DFT results

- CsNpAgS$_{3}$ (Cmcm), (001) in-plane biaxial strain of +1.2%: LDA+SOC density of states within about 0.4 eV of the Fermi level 0.894 states/eV per atom, largest spin moment on one atom 2.638 μB, largest orbital moment on one atom, in size 3.118 μB
- B$_{3}$Al$_{5}$As$_{3}$Bi$_{5}$ (R3m), keeping the B$_{3}$Al$_{5}$As$_{3}$Sb$_{5}$ lattice: r²SCAN density of states within about 0.4 eV of the Fermi level 0.104 states/eV per atom
- Ba3Au2Zn2P4 (P-3m1), -3% biaxial strain in the (0001) plane, other dimensions held: HSE density of states within about 0.4 eV of the Fermi level 0.122 states/eV per atom
- Ti15In6Bi2As (Fmmm): HSE density of states within about 0.4 eV of the Fermi level 0.507 states/eV per atom
- GaAs5 (Cc), at 6 GPa: rev-vdW-DF2 density of states within about 0.4 eV of the Fermi level 0.336 states/eV per atom
- Pt$_{2}$CoNi$_{9}$ (P4/mmm), keeping the Mn$_{2}$CoNi$_{9}$ lattice: GGA-PBEsol density of states within about 0.4 eV of the Fermi level 1.402 states/eV per atom, spin polarisation near the Fermi level -52.60 %, largest spin moment on one atom 1.741 μB
- CaFe$_{7}$O$_{12}$ (Im$\bar{3}$): r²SCAN (remark: not the ground state) density of states within about 0.4 eV of the Fermi level 0.550 states/eV per atom, spin polarisation near the Fermi level -52.68 %, largest spin moment on one atom 3.497 μB
- Fe$_{2}$Co$_{2}$Pd$_{4}$As$_{3}$P (Fmm2): BEEF-vdW density of states within about 0.4 eV of the Fermi level 0.826 states/eV per atom